Computed values

1. Mg4Ta2O9 (P321): LDA (remark: doubtful: it includes the strain energy of another functional's geometry) E − E(P-3c1 order, 50% unlike pairs) 143.5 meV atom⁻¹